formula	symmetry	system	theory	electronic density of states near the Fermi level (within about 0.2 eV) [states/eV per atom]
Ta2HfSi6	No. 21	with the lattice vectors of Ta2VSi6	DFT (PBEsol)	0.199